Calculated properties

formula & symmetry & functional & remark & result \\
\hline
LaYRu4P4 & P4/mmm, no. 123 & r2SCAN & - & percentage change in lattice constant a for a volume change of 1% 0.18; axial strain εc (%) at a volume strain of 1% 0.64 \\
CdGa4P4S & R3m, no. 160 & r2SCAN & - & percentage change in lattice constant a for a volume change of 1% 0.35; axial strain εc (%) at a volume strain of 1% 0.30 \\
SrSnS3 & Pnma, no. 62 & r2SCAN & - & percentage change in lattice constant a for a volume change of 1% 0.51; relative change in lattice constant b (%) for a volume expansion of 1% 0.24; axial strain εc (%) at a volume strain of 1% 0.25 \\
ScInTe3 & Cmc21, no. 36 & r²SCAN+rVV10 & - & percentage change in lattice constant a for a volume change of 1% 0.20; relative change in lattice constant b (%) for a volume expansion of 1% 0.59; axial strain εc (%) at a volume strain of 1% 0.21 \\
Ca2CuO3 & Immm, no. 71 & r2SCAN & - & percentage change in lattice constant a for a volume change of 1% 0.51; relative change in lattice constant b (%) for a volume expansion of 1% 0.26; axial strain εc (%) at a volume strain of 1% 0.23 \\
Ta2O5 & C2/m, no. 12 & r2SCAN & - & percentage change in lattice constant a for a volume change of 1% 0.27; relative change in lattice constant b (%) for a volume expansion of 1% 0.33; axial strain εc (%) at a volume strain of 1% 0.40 \\
Ag2InGaSe4 & I-4, no. 82 & r²SCAN+rVV10 & - & percentage change in lattice constant a for a volume change of 1% 0.29; axial strain εc (%) at a volume strain of 1% 0.42 \\
black P & - & r²SCAN+rVV10 & - & percentage change in lattice constant a for a volume change of 1% 0.02; relative change in lattice constant b (%) for a volume expansion of 1% 0.55; axial strain εc (%) at a volume strain of 1% 0.43 \\
Ni3(O2)4 & R-3, no. 148 & r²SCAN+U & - & percentage change in lattice constant a for a volume change of 1% 0.30; axial strain εc (%) at a volume strain of 1% 0.40 \\
CaCrO4 & I41/amd, no. 141 & r2SCAN & - & percentage change in lattice constant a for a volume change of 1% 0.40; axial strain εc (%) at a volume strain of 1% 0.20 \\
Sn2OF5 & C2/m, no. 12 & r2SCAN & - & percentage change in lattice constant a for a volume change of 1% 0.35; relative change in lattice constant b (%) for a volume expansion of 1% 0.18; axial strain εc (%) at a volume strain of 1% 0.54 \\
Sr2RuO5 & Pnma & r2SCAN & In frozen waves, with the same functional and other k-points, the mode nearest to the one at 182i cm⁻¹ lies at 164i, so that frequency is doubtful & percentage change in lattice constant a for a volume change of 1% 0.41; relative change in lattice constant b (%) for a volume expansion of 1% 0.32; axial strain εc (%) at a volume strain of 1% 0.26 \\
BaLaCuO2(BO3) & P4bm & r2SCAN & - & percentage change in lattice constant a for a volume change of 1% 0.24; axial strain εc (%) at a volume strain of 1% 0.52 \\
ScNiSn & Pnma & r2SCAN & - & percentage change in lattice constant a for a volume change of 1% 0.49; relative change in lattice constant b (%) for a volume expansion of 1% 0.33; axial strain εc (%) at a volume strain of 1% 0.18 \\
BaIr2P2 & I4/mmm, no. 139 & r2SCAN & - & percentage change in lattice constant a for a volume change of 1% 0.20; axial strain εc (%) at a volume strain of 1% 0.61 \\
YNiSn & Pnma, no. 62 & r2SCAN & - & percentage change in lattice constant a for a volume change of 1% 0.43; relative change in lattice constant b (%) for a volume expansion of 1% 0.32; axial strain εc (%) at a volume strain of 1% 0.25 \\
HoSI & Pmmn, no. 59 & r²SCAN+rVV10 & - & percentage change in lattice constant a for a volume change of 1% 0.10; relative change in lattice constant b (%) for a volume expansion of 1% 0.02; axial strain εc (%) at a volume strain of 1% 0.88 \\
Pd2Zn & Pnma & r2SCAN & - & percentage change in lattice constant a for a volume change of 1% 0.37; relative change in lattice constant b (%) for a volume expansion of 1% 0.33; axial strain εc (%) at a volume strain of 1% 0.30 \\
Ba3Al2Ge2 & Immm, no. 71 & r2SCAN & - & percentage change in lattice constant a for a volume change of 1% 0.28; relative change in lattice constant b (%) for a volume expansion of 1% 0.36; axial strain εc (%) at a volume strain of 1% 0.36 \\
FeCo3Al4 & P4/mmm, no. 123 & r2SCAN & - & percentage change in lattice constant a for a volume change of 1% 0.28; axial strain εc (%) at a volume strain of 1% 0.43 \\
Rb2AgNbSe4 & Fddd, no. 70 & r²SCAN+rVV10 & - & percentage change in lattice constant a for a volume change of 1% 0.13; relative change in lattice constant b (%) for a volume expansion of 1% 0.47; axial strain εc (%) at a volume strain of 1% 0.40 \\
Nb2MoO6 & P2/c, no. 13 & r²SCAN+U & - & percentage change in lattice constant a for a volume change of 1% 0.64; relative change in lattice constant b (%) for a volume expansion of 1% 0.17; axial strain εc (%) at a volume strain of 1% 0.19 \\
BeSnN2 & Pna21, no. 33 & r2SCAN & - & percentage change in lattice constant a for a volume change of 1% 0.34; relative change in lattice constant b (%) for a volume expansion of 1% 0.35; axial strain εc (%) at a volume strain of 1% 0.31 \\
SnNb3S6 & P63/mcm & r2SCAN & - & percentage change in lattice constant a for a volume change of 1% 0.24; axial strain εc (%) at a volume strain of 1% 0.52 \\